Calculations on one impact of a neutral 15 eV Ar atom on a-SiO2 surface with 4.1 Si-CH3 moieties per nm² (incident along the normal, aimed at a point 0.1 Å from the middle of the widest gap between the top atoms, on a line that passes 1.83 Å from O 1.7 Å below the top and 1.53 Å from O 2.5 Å below the top, slab at 0 K, depths below the host's highest atom, negative above it) with r2SCAN molecular dynamics (remark: one trajectory, not a mean; a learned potential made the glass) yield a depth of the incident particle at 52.3 fs of 2.00 Å, a depth of the incident particle at 56.8 fs of 2.16 Å, a depth of the incident particle at 107.8 fs of 2.20 Å, a depth of the incident particle at 175.3 fs of 1.95 Å, a depth of the incident particle at 296.8 fs of 0.13 Å and a depth of the incident particle at 392.8 fs of -2.14 Å.

Calculations on B diffusion along the coincidence interface of Mo(001) with TiN(001) (matched at 8:9 surface cells, rotated by 45°, TiN strained by -0.7% and -0.7%) with r²SCAN (remark: this method missed its lab check; an idealized interface) yield an E_segr vs the solute in its ground-state site in bulk Mo (<0 = bound) of -2.96 eV.

Calculations on Al(C2H5)3* → Al(C2H5)2* + C2H5* on Cl-precovered, Al-terminated RuAl(100) (5.6 Cl/nm²) (1.07 nm² cell) with harmonic transition-state theory on optB88-vdW//rev-vdW-DF2 (remark: the same calculation in rev-vdW-DF2 missed its lab check on clean surfaces' barriers; the search may have missed a lower arrangement of the layer; may be too fast, as any rise to the separated fragments isn't counted) yield a log10 of the rate constant of the forward reaction in s⁻¹ at 200 °C of 10.5, a log10 of the rate constant of the forward reaction in s⁻¹ at 300 °C of 11.0 and a log10 of the rate constant of the forward reaction in s⁻¹ at 400 °C of 11.4.

Calculations on a freestanding (100)-oriented ZrO2 thin film 6 cation layers thick, cut from the ferroelectric orthorhombic Pca2_1 phase (polar axis c, 1×2 cell, bare, doped with 1 Zn for Zr and 1 O vacancy per 51 Å² cell, dopants in the outermost cation layer) with r2SCAN on r2SCAN+rVV10 geometries (remark: the same calculation in r2SCAN+rVV10 missed its lab check; the doped film is only metastable with the dopants in the middle; includes a rearrangement of a face with the dopants in the middle) yield an E_seg, energy with the dopant at the segregated site minus that with it at the film center of -1.575 eV per Zn.

Calculations on one triplet O2 molecule in amorphous GeO2 (at one cell's bottleneck, in a ring of 7 Ge and 7 O atoms, centred 2.24 Å from the nearest atom of the undisturbed glass, closest contact O to O 2.53 Å) with r2SCAN on r2SCAN+rVV10 geometries (remark: not checked against measurements; a learned potential made the glass; the search can miss sites where the gas takes an electron or reacts) yield an energy barrier for permeation from the gas phase to the highest saddle point on the most favourable path through the glass of 0.66 eV and a diffusion energy barrier ΔE_diff (top of the easiest pathway through the glass, with the lowest-energy site as zero) of 0.75 eV.

Calculations on a defect pair of an oxygen vacancy and a titanium dopant on a hafnium site in hafnon (hafnium(IV) silicate) (charge -2, spin 1, about Cs symmetry, nucleus: Si with 4 O at 1.58 to 1.65 Å, 3.16 Å from the atom with the most spin) with PBEsol on HSE06 geometries (remark: the isotropic part lacks core polarization) yield an A_iso(²⁹Si) of -6.68 MHz and a ²⁹Si anisotropic hyperfine parameter b (with A∥ = a + 2b) of -0.46 MHz.

Calculations on the breakup of surface-bound HCOOH into adsorbed HCO and OH fragments on the (0001) face of ruthenium already carrying 2.9 PF3 per square nanometer (1.02 nm² cell) with optB88-vdW//rev-vdW-DF2 (remark: the same calculation in rev-vdW-DF2 missed its lab check on clean surfaces' barriers) yield an intrinsic activation energy of the surface step, from the adsorbed reactant of 0.41 eV, an ETS − E(separately adsorbed products) of 0.74 eV and a transition-state energy relative to that on the clean surface, both referenced to the gas phase of 0.00 eV.

With r2SCAN+rVV10, we obtain for the reaction Si-O + HCl → Si-Cl + H-O of one molecule with one Si-O bond in amorphous Zn2SiO4 (at one 1.65 Å bond picked as typical, with the attacked Si bonded to 4 O, and the leaving O to 1 Si and 2 Zn at angles of 117° and 134° to the bond) (remark: this method missed its lab check on reaction energies; a learned potential made the glass; other bonds change too; the search is unsure in glasses with a metal; the molecule splits at another bond first; the attacked bond doesn't fully break) an energy change on reaction, starting from the free gas and the gas-free glass (negative when favoured) of 2.23 eV.

Calculations on a C atom (bonded to 3 H and Si; one of 3 alike) of intact adsorbed SiMe3(OMe) on OH-terminated m-HfO2(-111) (terminal OH: 2.3 nm⁻², bridging OH: 2.3 nm⁻²) (coverage 0.76 per nm²) with HSE06 ΔSCF on r2SCAN+rVV10 geometries (remark: not checked against measurements; at best metastable, as a reacted form is lower) yield a C 1s CLS relative to the C bound to 3 H and Si in gas-phase SiMe3(OMe) of 0.07 eV.

With HSE06 on r2SCAN geometries, we obtain for a Ga atom (with a share of the trapped electrons; neighbours O at 1.85, 1.90 and 1.95 Å; nearest metal Ga at 2.39 Å; 1.49 Å from the defect) at an O vacancy (charge 0; the missing O was bonded to 3 Ga; nearest metals Ga at 1.5 Å, Ga at 1.6 Å, Ga at 2.8 Å, Ga at 3.1 Å and Ga at 3.7 Å) in amorphous ternary oxide containing gallium and zinc in a mole ratio of 5 to 1 (remark: such values missed their lab check; a learned potential made the glass) a ⁷¹Ga quadrupolar coupling constant C_Q of -29.6 MHz and an asymmetry parameter η of the electric field gradient tensor of 0.60.

Calculations on the surface reaction HCOOH_ads → CHOH_ads + O_ads on Mo(110) with 1.7 × 10¹⁴ cm⁻² of preadsorbed (CH3)3CN (1.75 nm² cell) with optB88-vdW//rev-vdW-DF2 (remark: the same calculation in rev-vdW-DF2 missed its lab check on clean surfaces' barriers; any barrier to entering the layer is left out) yield an ETS − E(gas-phase reactant) of -1.39 eV.

Calculations on the reaction Ga(C2H5)2* → GaC2H5* + H* + C2H4(g) (β-hydride elimination; the group's β H atom goes to a surface Ga atom that is three or more bonds from its site) at two bonded surface atoms (Ga-H and P-Ga(C2H5)2) on otherwise clean GaP(110) (1.25 nm² cell) with r2SCAN+rVV10 (remark: not checked against measurements) yield a barrier height ΔE‡ of 1.24 eV, an E(TS) − E(adsorbed products) of 0.49 eV and an overall barrier height including desorption, max(Ej − Ei) over all states i and later states j of 1.42 eV.

With PBEsol, we obtain for the band of the bend of IrH bonded to 9 Ir (the lower in wavenumber of 2 such; one mode per cell) at the reacting site before the step Br* + H* → HBr (earlier: HBr dissociates at a bond to H) on pristine Ir(111) slab (1.0 nm² cell) (remark: not checked against measurements) an IR intensity per cell with the field normal to the surface of 0.0 km/mol.

With transition-state theory with Eckart tunneling on ωB97M-V//ωB97X-D3(BJ), we obtain for the protolysis reaction WBr5(g) + CH3CH(CH3)OH(g) → W(CH3CH(CH3)O)Br4(g) + HBr(g) (remark: this method missed its lab check on rates; overstated, as the saddle lies below the reactants; strong spin-orbit coupling is left out) a log₁₀ reaction probability per collision (100 °C, high-pressure limit) of -4.4, a log₁₀ reaction probability per collision (200 °C, high-pressure limit) of -4.9, a log₁₀ reaction probability per collision (300 °C, high-pressure limit) of -5.2 and a log₁₀ reaction probability per collision (400 °C, high-pressure limit) of -5.4.

With DD-r2SCAN + one-dimensional multiphonon theory with HSE06 coupling, we obtain for hydrogen at an interstitial site in cubic zinc monoselenide (net spin 1 μB at charge 0 and 0 μB at charge -1) (remark: one charge is never the lowest (negative U); one vibration describes it poorly; from an extrapolated curve; other routes probably dominate; such values missed their lab check badly, and real capture can be far faster) a hole capture cross section by direct multiphonon emission at room temperature for the defect in charge state -1 of 8.1e-17 cm².

With r2SCAN+rVV10, we obtain for the etch step (*Si)2(*SiCl)Si• + Cl2(g) → (*Si)2(*SiCl)SiCl + Cl(g) (the dangling bond taking Cl from Cl2) on (2×1) Si(100) with one chlorine atom chemisorbed on each atom of the surface dimers (1.18 nm² cell) a product Si-Cl bond length (new bond) of 2.06 Å.

Calculations on the reaction HfCpCl3* → HfCl3* + (Cp)* on Hf/N-terminated HfN(100) with harmonic transition-state theory on optB88-vdW//rev-vdW-DF2 (remark: the same calculation in rev-vdW-DF2 missed its lab check on barriers; DFT didn't follow the whole path) yield a log10 of the rate constant of the forward reaction in s⁻¹ at 200 °C of 5.9, a log10 of the rate constant of the forward reaction in s⁻¹ at 300 °C of 7.2, a log10 of the rate constant of the forward reaction in s⁻¹ at 400 °C of 8.1, a log₁₀(k_−1/s⁻¹), reverse step, per site with θ = 1 for each reacting adsorbate, T = 300 °C of 8.9 and a log10 of the reactive sticking probability at 300 °C of 0.0.

With r2SCAN+rVV10//rev-vdW-DF2, we obtain for the reaction of adsorbed Cp with adsorbed atomic O to form adsorbed cyclo[CCHCHCHCH] and adsorbed OH on Rh(100) (remark: not checked against measurements) a reaction energy at infinite separation of the adsorbed species of 0.82 eV.

With r²SCAN, we obtain for a defect pair of fluorine at an interstitial site and a phosphorus dopant on a nitrogen site in wurtzite gallium mononitride (net spin 0 μB at charge +1 and 1 μB at charge 0) (remark: one charge is never the lowest (negative U)) an offset ΔQ of the potential energy curve minima for charge states +1 and 0 of 6.06 amu^½ Å and a maximum atomic displacement between charge states +1 and 0 of 0.81 Å.

With LAK on r2SCAN geometries, we obtain for an In atom (neighbours O at 2.15, 2.17, 2.20, 2.21, 2.35 and 2.55 Å; H at 2.33 Å; nearest metal Ga at 3.07 Å; 2.15 Å from the defect) at an O vacancy holding one H (charge 0; as H on metal; the missing O was bonded to 1 In and 3 Zn; nearest metals Zn at 1.8 Å, Zn at 1.9 Å, In at 2.1 Å, Zn at 2.3 Å and Zn at 3.4 Å) in low-density non-crystalline InGaZnO4 (mass density 4.75 g/cm³) (remark: not checked against measurements; a learned potential made the glass; the isotropic part lacks core polarization; this form is never the stable one in HSE06) a ¹¹⁵In Fermi contact hyperfine coupling of 74.4 MHz, a principal ¹¹⁵In hyperfine coupling constant of least magnitude of 72.5 MHz, a ¹¹⁵In HFCC (intermediate-magnitude principal component) of 73.2 MHz and a largest-magnitude principal value of the ¹¹⁵In hyperfine tensor of 77.4 MHz.

Calculations on H migration toward the interior of CoSi2 at its Co/Si-terminated (110) facet (the most weakly bound atom of an adsorbed layer of 9.9 H atoms/nm² (8 per cell), with the others left on the surface, from its most stable site on the surface to that up to 2.15 Å deep, no tunneling) with r2SCAN+rVV10 + harmonic transition-state theory on rescaled rev-vdW-DF2 geometries and vibrations (remark: not checked against measurements; metastable, as a structure with another adatom moved lies lower; rough, as the saddle is mainly a motion of other atoms; the saddle leads to a state with another adatom moved) yield a rate constant at 200 °C expressed as log₁₀(k/s⁻¹) of -2.0, a rate constant at 300 °C expressed as log₁₀(k/s⁻¹) of 0.7 and a rate constant at 400 °C expressed as log₁₀(k/s⁻¹) of 2.6.

Calculations on O_i near the a-Al2O3/a-InGaZnO4 interface (6.0 Å into the amorphous InGaZnO4 from interface 2, bonded to 2 O at charge +2, bonded to 1 Ga + 3 In + 1 Zn at charge -2, Fermi level at the VBM of amorphous InGaZnO4, against O2 molecules) with HISS (remark: one site in one model; includes a wider rearrangement of the stack; not converged with the cell's size; not checked against measurements) yield a formation energy (q = +2) of -2.38 eV and a formation energy (q = -2) of 5.51 eV.

Calculations on a defect pair of a chlorine dopant on a carbon site and an arsenic dopant on a silicon site in 4H-carborundum (4H polytype, charge -1, spin 1/2, on the hexagonal site of C and the hexagonal site of Si, about C1 symmetry, nucleus: Si with 4 C at 1.88 to 1.89 Å, 2.67 Å from the atom with the most spin) with HSE06 yield a Voronoi spin population of the atom of 0.059 electrons, a site-projected net spin of s character (PAW sphere) of 0.003 electrons, a p-orbital spin population in the atom's PAW sphere of 0.002 electrons and a d-projected spin magnetization within the atom's PAW sphere of 0.014 electrons.

With G0W0@ωB97X-D3(BJ)//ωB97X-D3(BJ), we obtain for gaseous Al(OAc)3 (name: tris(acetato)aluminium) (remark: not checked against measurements) a binding energy of occupied level 2, counted from the highest, with levels of like energy grouped of 11.8 eV, a binding energy of occupied level 3, counted from the highest, with levels of like energy grouped of 12.1 eV, a binding energy of occupied level 4, counted from the highest, with levels of like energy grouped of 13.9 eV, a binding energy of occupied level 5, counted from the highest, with levels of like energy grouped of 13.9 eV, a binding energy of occupied level 6, counted from the highest, with levels of like energy grouped of 14.3 eV and a binding energy of occupied level 7, counted from the highest, with levels of like energy grouped of 14.8 eV.

With transition-state theory on RPBE with r2SCAN+rVV10's prefactor, we obtain for a single W atom adsorbed on Au(111) at a biaxial strain of −3% (remark: not checked against measurements; the adatom is metastable, as it's lower once it enters or rearranges the surface; the prefactor is assumed, and may be tenfold off; only a scale, as the barrier is under 3 kT) a kex per path, adatom ↔ surface atom (T = 400 °C) of 1.3e+11 s⁻¹.

With HISS, we obtain for In-on-Si substitutional defect near the amorphous SiO2/amorphous InGaZnO4 heterointerface (0.9 Å into the amorphous SiO2 from interface 2, at a site bonded to 4 O, Fermi level at the VBM of amorphous InGaZnO4, against tetragonal In and Si) (remark: one site in one model; includes a wider rearrangement of the stack; not converged with the cell's size; a hybrid's energy for a metal is a doubtful reference; not checked against measurements) a formation energy (q = +1) of 5.69 eV.

Calculations on H2PO4⁻ attack on a WO2(OH)-OWO2OH cluster representing WO3 with W–O bond rupture in aqueous medium (3 further explicit waters, etchant at 1 mol/L, an alternative to the lowest path found, a path on which the metal first binds the new group) with r2SCAN-D4/SMD//B3LYP-D4 (remark: this method missed its lab check; the metal has fewer neighbors than in many solids, so may react far more easily than its film; the metal may hold too few waters; ωB97M-V's barriers on metals are below measured ones; forms with a further bridge, which can be much lower, were left out) yield an overall free-energy barrier ΔG‡ (25 °C, largest climb from the reactants or any earlier minimum) of 42.8 kJ/mol.

With HSE06, we obtain for a defect pair of a scandium dopant on a zirconium site and a nitrogen dopant on an oxygen site in m-zirconium(IV) oxide (charge +1, spin 1/2, on the O site with 3 Zr at a mean 2.09 Å, about C1 symmetry, nucleus: Zr with 7 O at 2.04 to 2.29 Å, 3.11 Å from the atom with the most spin) a ⁹¹Zr quadrupole coupling constant CQ of -36.1 MHz, a ηQ of 0.83, a Voronoi spin population of the atom of 0.011 electrons, a site-projected net spin of s character (PAW sphere) of 0.003 electrons, a p-orbital spin population in the atom's PAW sphere of 0.001 electrons and a d-projected spin magnetization within the atom's PAW sphere of 0.007 electrons.

With r²SCAN, we obtain for a chromium dopant on an aluminum site in Mo3Al intermetallic (space group Pm-3n, no. 223) (remark: not checked against measurements) a defect formation energy of dissolved Cr, chemical potentials fixed by bulk Cr and bulk Al of 1.95 eV.

Calculations on a defect pair of a beryllium dopant on a gallium site and an arsenic-on-gallium antisite defect in zincblende gallium monoarsenide (space group F-43m, no. 216) (charge +1, atom: Ga with 4 As at 2.44 to 2.51 Å, 4.1 Å from the defect) with HSE06 ΔSCF on r2SCAN geometries (remark: such values missed their lab check, which had only other elements; one k-point can split like atoms by about 0.3 eV) yield a ΔEB(Ga 2p) relative to the perfect crystal of 0.37 eV.

With B2GP-PLYP-D3(BJ)//ωB97X-D3(BJ), we obtain for the gas-phase dissociative ionization e⁻ + AsMe2(NEt2) → AsMe2⁺ + NEt2 + 2 e⁻ (remark: not checked against measurements) an Eth (thermochemical, 0 K) of 10.22 eV.

Calculations on wz-GaN:Be,Ge with 16.7% Be and 16.7% Ge as percentages of all cation sites (stress-free, one quasi-random Ga32Be8Ge8N48 cell) with r2SCAN+rVV10 yield a mass density of 5.784 g cm⁻³, an effective polar phonon frequency for E ⊥ c of 559 cm⁻¹ and an effective IR-active phonon frequency for E ∥ c of 542 cm⁻¹.